Computed values

| compound | symmetry | theory | remark | result |
|---|---|---|---|---|
| InSeS | P21/c | r2SCAN+D3(BJ) | doubtful: it includes the strain energy of another functional's geometry | ΔHf -0.55 eV/atom |
| orthorhombic K2PdSe2 | Cmc2_1 | MS-B86bl | - | volume per atom 29.5 Å3/atom |